DFT results

Task: estimate the PBE0 result for a neutral vacancy on the N sublattice (site 2 of 2) in β-silicon nitride (space group P6_3/m) (28 atoms/cell).
Answer: calculated maximum gap around the Fermi energy 3.062 eV, calculated HOMO-LUMO gap 0.000 eV, M_tot per cell 1 Bohr magnetons and max. atomic spin moment m_s 0.109 Bohr magnetons
As measured, undoped Si3N4 (amorphous) has a band gap of 5.0 eV (approximate value).

Task: estimate the RPBE result for silicon dioxide (SiO2) (space group I-4).
Answer: calculated maximum gap around the Fermi energy 6.299 eV and calculated HOMO-LUMO gap 6.299 eV
In experiments on SiO2 (amorphous, fused silica), the band gap is 9.0 eV (298 K).